Compound & Symmetry & Functional & Result \\
\hline
tetragonal AgCu2AlSe4 & I-42m & r2SCAN & bulk modulus 67 GPa \\
rhombohedral CeMn2GaO6 & R3 & r²SCAN+U & magnetisation 0.92 T \\
Sr8PtAu2 & C2/m & r2SCAN & states at the Fermi level per eV per atom of its element (Sr 4d) 0.63; states at the Fermi level per eV per atom of its element (Pt 5d) 0.061; states at the Fermi level per eV per atom of its element (Au 5d) 0.031 \\
tetragonal Ni12GeSi3 & P4/mmm & r2SCAN & theoretical band gap 0.00 eV \\
HfTiMo14 & Cmmm & r2SCAN & states at the Fermi level per eV per atom of its element (Hf 5d) 0.27; states at the Fermi level per eV per atom of its element (Ti 3d) 0.40; states at the Fermi level per eV per atom of its element (Mo 4d) 0.41 \\
La4MgTe7 & Cm & r²SCAN+rVV10 & bulk modulus 45 GPa \\
monoclinic Y4AsPTe2 & P2/m & r²SCAN+rVV10 & mean interband ε2 from 800 to 2500 nm 3.9 \\
trigonal TlCeMgCl6 & P-31c & HSE06 & theoretical band gap 4.83 eV \\